{"compound": "La6Pt2AsSe3", "space_group": "C2/m, no. 12", "method": "r2SCAN+rVV10", "unscreened free-electron (Drude) plasma energy [eV]": 1.62, "smallest principal Drude plasma energy ħω_p [eV]": 1.21, "lowest bulk plasmon energy [eV]": 11.64, "absorptance averaged over the solar spectrum in the opaque limit [%]": 63, "visible transmittance T_vis at a film thickness of 10 nm [%]": 65, "hyperbolic spectral bandwidth Δ(ħω) [eV]": 0.00}
{"compound": "HgSnPo", "space_group": "P4/nmm, no. 129", "method": "r2SCAN+rVV10", "unscreened free-electron (Drude) plasma energy [eV]": 1.90, "smallest principal Drude plasma energy ħω_p [eV]": 1.83, "lowest bulk plasmon energy [eV]": 12.92, "−Re(ε)/Im(ε) at a wavelength of 633 nm": 0.19, "absorptance averaged over the solar spectrum in the opaque limit [%]": 35, "visible transmittance T_vis at a film thickness of 10 nm [%]": 16}
{"compound": "calcium rhodium silicide (CaRh2Si)", "space_group": "P6_3/mmc, no. 194", "method": "DFT-r2SCAN", "unscreened free-electron (Drude) plasma energy [eV]": 3.63, "smallest principal Drude plasma energy ħω_p [eV]": 2.42, "lowest bulk plasmon energy [eV]": 12.10, "−Re(ε)/Im(ε) at a wavelength of 633 nm": 0.26, "absorptance averaged over the solar spectrum in the opaque limit [%]": 38, "visible transmittance T_vis at a film thickness of 10 nm [%]": 25}
{"compound": "LaScPt2Ga intermetallic", "space_group": "I-4m2, no. 119", "method": "DFT-r2SCAN", "unscreened free-electron (Drude) plasma energy [eV]": 3.62, "smallest principal Drude plasma energy ħω_p [eV]": 2.42, "lowest bulk plasmon energy [eV]": 13.11, "−Re(ε)/Im(ε) at a wavelength of 633 nm": 0.15, "absorptance averaged over the solar spectrum in the opaque limit [%]": 44, "visible transmittance T_vis at a film thickness of 10 nm [%]": 36}
{"compound": "Y2Ni2In", "space_group": "Cmmm", "method": "DFT-r2SCAN", "unscreened free-electron (Drude) plasma energy [eV]": 4.37, "smallest principal Drude plasma energy ħω_p [eV]": 2.66, "lowest bulk plasmon energy [eV]": 13.36, "−Re(ε)/Im(ε) at a wavelength of 633 nm": 0.30, "absorptance averaged over the solar spectrum in the opaque limit [%]": 41, "visible transmittance T_vis at a film thickness of 10 nm [%]": 30}
{"compound": "MnRh2As", "space_group": "Immm", "method": "DFT-r2SCAN", "unscreened free-electron (Drude) plasma energy [eV]": 4.77, "smallest principal Drude plasma energy ħω_p [eV]": 3.66, "lowest bulk plasmon energy [eV]": 20.02, "absorptance averaged over the solar spectrum in the opaque limit [%]": 46, "visible transmittance T_vis at a film thickness of 10 nm [%]": 23, "hyperbolic spectral bandwidth Δ(ħω) [eV]": 0.00}
{"compound": "Ti2Pd4Cu3", "space_group": "C2/m", "method": "DFT-r2SCAN", "unscreened free-electron (Drude) plasma energy [eV]": 3.36, "smallest principal Drude plasma energy ħω_p [eV]": 2.82, "lowest bulk plasmon energy [eV]": 9.61, "absorptance averaged over the solar spectrum in the opaque limit [%]": 42, "visible transmittance T_vis at a film thickness of 10 nm [%]": 18, "hyperbolic spectral bandwidth Δ(ħω) [eV]": 0.00}
{"compound": "La3Ag4Si2", "space_group": "C2/m", "method": "DFT-r2SCAN", "unscreened free-electron (Drude) plasma energy [eV]": 2.59, "smallest principal Drude plasma energy ħω_p [eV]": 1.86, "lowest bulk plasmon energy [eV]": 11.99, "−Re(ε)/Im(ε) at a wavelength of 633 nm": 0.13, "absorptance averaged over the solar spectrum in the opaque limit [%]": 48, "visible transmittance T_vis at a film thickness of 10 nm [%]": 33}
{"compound": "HfZrMoAu intermetallic", "space_group": "P4mm, no. 99", "method": "DFT-r2SCAN", "unscreened free-electron (Drude) plasma energy [eV]": 4.77, "lowest bulk plasmon energy [eV]": 13.39, "absorptance averaged over the solar spectrum in the opaque limit [%]": 43, "visible transmittance T_vis at a film thickness of 10 nm [%]": 23, "hyperbolic spectral bandwidth Δ(ħω) [eV]": 0.00, "mean ε2 over 800–2500 nm (interband only, no Drude term)": 33}
{"compound": "MgZrIn2 intermetallic", "space_group": "Cmmm, no. 65", "method": "DFT-r2SCAN", "unscreened free-electron (Drude) plasma energy [eV]": 4.85, "smallest principal Drude plasma energy ħω_p [eV]": 3.78, "lowest bulk plasmon energy [eV]": 13.06, "absorptance averaged over the solar spectrum in the opaque limit [%]": 40, "visible transmittance T_vis at a film thickness of 10 nm [%]": 18, "hyperbolic spectral bandwidth Δ(ħω) [eV]": 0.00}
{"compound": "SrIr4P3", "space_group": "P4/mmm", "method": "DFT-r2SCAN", "unscreened free-electron (Drude) plasma energy [eV]": 4.39, "smallest principal Drude plasma energy ħω_p [eV]": 3.17, "lowest bulk plasmon energy [eV]": 19.25, "absorptance averaged over the solar spectrum in the opaque limit [%]": 50, "visible transmittance T_vis at a film thickness of 10 nm [%]": 25, "hyperbolic spectral bandwidth Δ(ħω) [eV]": 0.00}
{"compound": "YRhSn intermetallic", "space_group": "Pnma, no. 62", "method": "DFT-r2SCAN", "unscreened free-electron (Drude) plasma energy [eV]": 2.95, "smallest principal Drude plasma energy ħω_p [eV]": 2.51, "lowest bulk plasmon energy [eV]": 14.58, "absorptance averaged over the solar spectrum in the opaque limit [%]": 50, "visible transmittance T_vis at a film thickness of 10 nm [%]": 30, "hyperbolic spectral bandwidth Δ(ħω) [eV]": 0.00}